First-principles data

At the HSE06 level, CoRuCu10 in Cm (Cm configuration) shows a theoretical band gap of 0.00 eV.